Computed values

Formula, Symmetry, System, Method, Calculated smallest direct gap [eV]
ClSbSe, C2/m, -, HSE06+D3, 2.047
ordered Sc₀.₅In₀.₅N, R3m, "(0001) biaxial strain, ε = -1%", DD-RSH-CAM, 2.436